Task: estimate the transition-state theory on HSE06-D3(BJ)//r2SCAN+rVV10 result for the reaction N-[C2H6ClSi]* + MoO2Cl2 → N-MoOCl2(O[C2H6ClSi])* at a full inhibitor layer of dichlorodimethylsilane (bound by SiMe2Cl2 + H* → SiC2H6Cl* + HCl; 2.6 per nm²), less one molecule per cell, on a-Si3N4 surface bearing 4.3 NH2 groups and 4.3 NH groups per nm² (supercell area 1.16 nm², p_gas = 10 Pa) (remark: not checked against measurements; its edge-sharing tetrahedra may be unusually reactive; one patch of a glass that a learned potential made; the slab has a lower form; with estimated vibrations).
Answer: log10 of the rate constant of the reaction from the adsorbed state in s⁻¹ (400 °C) -8.5